Calculated properties

When O1 Sb2 Yb4 (space group I4/mmm) (on the lattice of Eu4Sb2O) is calculated with MACE-MPA-0 (machine-learned potential), the lowest optical phonon at the zone centre (negative if imaginary) is 45.69 cm⁻¹.

We ran r2SCAN meta-GGA on Ga1 Sr5 (space group P4/mmm) (on the lattice of Ca5Ga) and found that its mean distance to the nearest neighbour is 3.476 Å and its mean distance from the Sr site to its first shell of neighbours is 3.798 Å.

When Ir1 Na1 S2 (space group R-3m) is calculated with r2SCAN meta-GGA, the mean electron mass is 0.40 m_e.

When Ge3 Mg4 N8 Si1 (space group P1) is calculated with DFT (PBEsol), the hole mass (harmonic mean over directions) is 1.768 m_e, the shear modulus (Hill average) is 88.31 GPa, the Young's modulus (Hill average) is 223.8 GPa, the highest zone-centre vibration of the computed cell is 841.5 cm⁻¹, the energy of mixing from MgSiN2 and MgGeN2 in the Pna21 structure is 3.494 meV/atom and the Poisson's ratio (Hill average) is 0.267.

When Al6 Ca2 Zn1 (space group C2/m) is calculated with HSE06 hybrid DFT, the density of states within about 0.2 eV of the Fermi level is 0.309 states/eV per atom.

We ran r2SCAN meta-GGA on Au1 Br2 Cl2 K2 (space group Cmmm) and found that its longest distance from K to its first shell of neighbours is 3.408 Å.

We ran vdW-DF-cx on Cd1 S3 Zn2 (space group I-4m2) (-1.5% biaxial strain in the (001) plane) and found that its volume is 21 Å³/atom.

We ran r2SCAN meta-GGA on Ag5 Ba2 S1 Sb1 Se5 (space group Cm) (remark: without LO-TO splitting) and found that its top optical phonon is 231 cm-1.

We ran TASK on Li1 P1 Ru1 Zr1 (space group F-43m) and found that its hole mass (harmonic mean over directions) is 0.619 m_e.

When SrLaAgSe3 (space group Cmcm) is calculated with SevenNet-0 (machine-learned potential) (remark: without LO-TO splitting), the top optical phonon is 157 cm-1.

We ran HISS on Bi3 In5 P2 (space group I-4m2) and found that its volume is 32 Å³/atom.

We ran r2SCAN meta-GGA on LuScO2 (space group R-3m) and found that its energy of formation is -3.2 eV/atom.

When RbNaMg2As2 (space group P4mm) is calculated with r2SCAN meta-GGA, the mean electron mass is 0.17 m_e.

We ran DD-RSH-CAM on O8 Si1 Sn6 (space group F-43m) and found that its calculated band gap is 2.7 eV.

We ran HSE12s on C2 Hf3 N1 (space group P-3m1) and found that its density of states within about 0.2 eV of the Fermi level is 0.127 states/eV per atom.

When Al1 As1 (F-43m) is measured, the formation enthalpy is -116.3 kJ/mol (298.15 K). When Al1 As1 (space group P42/mnm) is calculated with r2SCAN meta-GGA, the energy of formation is -0.6 eV/atom.